Simulation summary

According to r²SCAN, a neutral vacant O site (VO) in PdCdO2 in Pmna, #53 has a net magnetic moment of the vacancy supercell relative to the pristine supercell of 0.00 Bohr magnetons. At the r²SCAN level, a neutral vacant In site (VIn) in InNaTe2 in I4/mcm, #140 shows a net magnetic moment of the vacancy supercell relative to the pristine supercell of 1 Bohr magnetons.